- C9H10BrIO [P-1]: r2SCAN+rVV10 distance to the next valence band 0.15 eV
- Sr2NI [P63/mmc]: r2SCAN+rVV10 distance to the next valence band 0.00 eV
- NaLiTlSb [F-43m]: r²SCAN distance to the next valence band 0.33 eV
- Ag2CeRb2Se4 [C2/m]: r2SCAN+rVV10 distance to the next valence band 0.37 eV
- C2H4CdCl2N4 [P21/c]: r2SCAN+rVV10 distance to the next valence band 0.00 eV
- C16H14N4O4 [P-1]: r2SCAN+rVV10 distance to the next valence band 0.04 eV
- C6H14AgClN2O4 [P21/m]: r2SCAN+rVV10 distance to the next valence band 0.02 eV
- ScLaSrO4 [Cmc21]: r²SCAN distance to the next valence band 0.04 eV